## HfTi4C5 in C2/m, (1 1 0)-oriented surface, 8.8-Å-thick slab
DFT (r2SCAN) results
mean nearest-neighbor separation: 2.048 angstrom
film thickness t from the outermost nuclear positions: 7.985 angstrom
shortest nearest-neighbor distance: 1.882 angstrom

## Mg6Ir2Ag in P-3m1, (11-20)-oriented surface, 6.8-Å-thick slab
hybrid DFT (HSE06) results
D(E) averaged from about 0.2 eV below to about 0.2 eV above EF: 0.394 states/eV per atom

## Zr3Ge3N8 in Imm2, neutral Li_i defect, 28 atoms per supercell
DFT (r2SCAN) results
maximum atomic displacement in the host lattice: 0.261 angstrom

## Co2Ni8Zn in C2/m, (1 0 0)-oriented surface, 12.2-Å-thick slab
DFT (r2SCAN) results
D(E) averaged from about 0.2 eV below to about 0.2 eV above EF: 0.884 states/eV per atom
degree of spin polarisation around EF: -63.58 %
largest atomic spin magnetic moment: 2.186 μ_B

## InB3N3P in Amm2
GFN1-xTB (tight binding) results
D(E) averaged from about 0.4 eV below to about 0.4 eV above EF: 0.296 states/eV per atom

## Cd4STe3 in Pmm2, Cl_S defect, 1/4 substitution
DFT (LDA) results
substitution energy E_sub: 0.62 eV

## Ti3GaC in C2/m, (1 1 0)-oriented surface, 8.9-Å-thick slab
DFT-PBEsol results
calculated band gap: 0.00 eV

## Ga8Te4SeS3 in Pm, Bi_Te defect (site 4 of 4), 1/8 substitution
rVV10 results
remark: doubtful
substitution energy E_sub: 1.19 eV

## Cd5ZnS2Te4 in P1, I_Te defect (site 3 of 4), 1/8 substitution
DFT (r2SCAN) results
calculated maximum bandgap in the neighbourhood of the Fermi energy: 1.069 eV
calculated E_LUMO − E_HOMO: 0.000 eV

## Ta4Co3Ir3Al6 in Fmm2
DFT-PBEsol results
D(E) averaged from about 0.4 eV below to about 0.4 eV above EF: 0.836 states/eV per atom
degree of spin polarisation around EF: -2.81 %
largest atomic spin magnetic moment: 0.596 μ_B
Ta2Co3Al3–Ta2Ir3Al3 mixing energy (P-4m2 endmembers as reference): 1.332 meV per atom

## TiIrGe in P-6m2, (11-20)-oriented surface, 4.2-Å-thick slab
HSEsol results
remark: doubtful
E_vac − EF: 4.63 eV

## La2YRhPd2Sn3 in Amm2, (0 1 0)-oriented surface, 6.5-Å-thick slab
BEEF-vdW results
remark: doubtful: it includes the strain energy of another functional's geometry
surface formation energy: 1.09 J m-2

## LuBiO3 in Pnma, (1 0 0)-oriented surface, 12.2-Å-thick slab
GAM results
ionization potential (IP): 5.40 eV

## CsRbCd2Sb2 in P-3m1
hybrid DFT (HSE06) results
calculated maximum bandgap in the neighbourhood of the Fermi energy: 0.701 eV
calculated E_LUMO − E_HOMO: 0.701 eV

## spinel ZnCr2Se4
DFT (LDA) results
heat of formation: -0.44 eV atom⁻¹

## Fe8N, (101) slab, approx. thickness 8 Å, Co instead of the outermost Fe
hybrid DFT (HSE06) results
remark: doubtful
E_vac − EF: 4.42 eV